DFT results

| formula | space group | case | experiment | method | computed bandgap energy [eV] |
|---|---|---|---|---|---|
| rock salt tantalum carbide | - | ε<sub>biax</sub> = -0.5% in the (110) plane | - | HSE | 0.0 |
| SbAsO<sub>4</sub> | No. 109 | - | - | HISS | 3.0 |
| zinc silicon phosphide (ZnSiP<sub>2</sub>) | No. 33 | - | ZnSiP2 (chalcopyrite, I-42d): band gap 2.07 eV (pseudodirect) | optB88-vdW | 1.6 |
| CsNaS | No. 194 | - | - | DSH | 4.2 |
| MgZnSSe | No. 160 | biaxially strained by +3% in the (10-10) plane, cell otherwise fixed | - | optB88-vdW | 1.3 |
| NaGaO2 | I-42d | - | - | OFR2 | 2.8 |
| Au<sub>6</sub>LiAg | No. 65 | under uniaxial strain of +0.75% in the [010] direction | - | GGA-PBEsol | 0.0 |
| Ga<sub>2</sub>AlPAs<sub>2</sub> | No. 156 | pressure: 4 GPa | - | r²SCAN | 1.5 |
| T′-La438 | - | - | - | HSE | 0.0 |
| Mg2Zr2Zn | I4/mmm | - | - | HSE | 0.0 |
| MoS2 | P-6m2 | - | - | rVV10 | 1.1 |
| AgGa<sub>2</sub>S<sub>3</sub>I | No. 8 | - | - | DD-r2SCANH | 2.7 |